Calculated properties

## ordered GaP$_{0.6}$As$_{0.4}$ in R3m, rhombohedral, -3% [1$\bar{1}$00] uniaxial strain
DFT-PBE results
mean lateral strain ε$_{lat}$: 0.687 %

## wurtzite AlN in P63mc, -1.5% uniaxial strain along [11-20]
DFT-PBEsol results
mean lateral strain ε$_{lat}$: 0.374 %

## chromium(III) nitride (CrN) in I4/mmm, tetragonal, -1.6% [110] uniaxial strain
DFT-PBE results
mean lateral strain ε$_{lat}$: 0.262 %

## K2HgO2 in I4/mmm, +1% uniaxial strain along [110]
DFT-PBEsol results
mean lateral strain ε$_{lat}$: -0.148 %

## MoReSn$_{2}$S$_{8}$ in P3m1, trigonal, +2.4% [11$\bar{2}$0] uniaxial strain
PBE+D3(BJ) results
mean lateral strain ε$_{lat}$: -0.650 %

## ordered In$_{0.25}$Ga$_{0.75}$Se$_{0.625}$S$_{0.375}$ in P3m1, trigonal, +0.8% [11$\bar{2}$0] uniaxial strain
PBE+D3(BJ) results
mean lateral strain ε$_{lat}$: -0.192 %

## LaNiSnH$_{2}$ in P6$_{3}$/mmc, hexagonal, +1.5% [0001] uniaxial strain
DFT-PBE results
mean lateral strain ε$_{lat}$: -0.313 %

## Ru$_{2}$RhNiAl$_{4}$ in R$\bar{3}$m, rhombohedral, -3% [0001] uniaxial strain
DFT-PBE results
mean lateral strain ε$_{lat}$: 0.737 %

## Ta$_{2}$NbMoCo$_{8}$ in P3m1, trigonal, -0.8% [0001] uniaxial strain
DFT-PBE results
mean lateral strain ε$_{lat}$: 0.232 %

## Sr2RuNbO6 in P4/mmm, +1% uniaxial strain along [110]
DFT-PBE results
mean lateral strain ε$_{lat}$: -0.300 %

## wurtzite cadmium(II) telluride, -1% [0001] uniaxial strain
DFT-PBE results
mean lateral strain ε$_{lat}$: 0.280 %

## MgHfHg$_{6}$ in P$\bar{6}$m2, hexagonal, -2.25% [0001] uniaxial strain
DFT-r2SCAN results
mean lateral strain ε$_{lat}$: 0.982 %

## MoVS$_{3}$Se in P3m1, trigonal, +1.5% [1$\bar{1}$00] uniaxial strain
PBE+D3(BJ) results
mean lateral strain ε$_{lat}$: -0.289 %

## CdH$_{2}$O$_{2}$ in P$\bar{3}$m1, trigonal, +3% [11$\bar{2}$0] uniaxial strain
r2SCAN+rVV10 results
mean lateral strain ε$_{lat}$: -1.014 %

## NiCuAl$_{2}$ in Imm2, orthorhombic, -0.5% [001] uniaxial strain
DFT-PBEsol results
remark: doubtful
mean lateral strain ε$_{lat}$: 0.143 %

## MnNi$_{4}$Co$_{5}$ in P3m1, trigonal, +3% [1$\bar{1}$00] uniaxial strain
DFT-PBEsol results
mean lateral strain ε$_{lat}$: -0.799 %

## BaFe$_{2}$PAs in I4mm, tetragonal, +1.2% [110] uniaxial strain
DFT-r2SCAN results
mean lateral strain ε$_{lat}$: -0.341 %

## ordered Sc$_{0.6}$In$_{0.4}$N in I4/mmm, tetragonal, +0.75% [001] uniaxial strain
DFT-PBE results
mean lateral strain ε$_{lat}$: -0.199 %

## Ga$_{2}$CS in R3m, rhombohedral, +1% [0001] uniaxial strain
DFT-PBE results
mean lateral strain ε$_{lat}$: -0.096 %

## boron subphosphide (B$_{6}$P) in R$\bar{3}$m, rhombohedral, +1% [0001] uniaxial strain
DFT-PBE results
mean lateral strain ε$_{lat}$: -0.124 %

## defect chalcopyrite HgGa2Se4 in I-4, -1.5% uniaxial strain along [001]
DFT-PBEsol results
mean lateral strain ε$_{lat}$: 0.613 %

## Ba$_{3}$Ru$_{2}$O$_{7}$ in I4/mmm, tetragonal, -2% [001] uniaxial strain
DFT-PBEsol results
mean lateral strain ε$_{lat}$: 1.081 %

## CdZn$_{2}$S$_{3}$ in P3m1, trigonal, -1.2% [1$\bar{1}$00] uniaxial strain
DFT-r2SCAN results
mean lateral strain ε$_{lat}$: 0.376 %

## silicon(IV) oxide (SiO$_{2}$) in P6$_{2}$22, hexagonal, +1% [0001] uniaxial strain
DFT-r2SCAN results
mean lateral strain ε$_{lat}$: -0.414 %